First-principles data

## unsupported 6-cation-layer ZrO<sub>2</sub> (101) slab cleaved from the tetragonal P42/nmc phase, indexed on a 3.6 × 3.6 × 5.2 Å cell, bare, doped with 1 La for Zr and 1 interstitial H per 45 Å² cell, dopants in the outermost cation layer
one-shot HSE06 on r2SCAN+rVV10 orbitals and geometries results
remark: not checked against measurements
solution energy (taking up hexagonal La2O3 and H2O and giving off monoclinic ZrO2): -2.236 eV per La

## Pca2_1 HfO<sub>2</sub> (001) slab in vacuum (6 cation layers), polar axis c, 1×2 cell, with 2 × (OH⁻ added on the positive face and H⁺ added on the negative face), doped with 1 La for Hf and 1 F for O per 52 Å² cell, dopants in the outermost cation layer at the polarization's negative face
r2SCAN+rVV10 results
remark: not checked against measurements
solution energy (taking up hexagonal La2O3 and HF and giving off monoclinic HfO2 and H2O): -2.985 eV per La

## unsupported (-111) nanosheet comprising 6 cationic layers of m-Hf<sub>0.5</sub>Zr<sub>0.5</sub>O<sub>2</sub> (P21/c), Hf and Zr in alternate planes, bare, doped with 1 La for Hf and 1 interstitial H per 44 Å² cell, dopants in the outermost cation layer
PBEsol on r2SCAN+rVV10 geometries results
remark: not checked against measurements
solution energy (taking up hexagonal La2O3 and H2O and giving off monoclinic HfO2): -1.714 eV per La
change on doping in the vacuum-level step (face near the dopants minus far face): -1.25 eV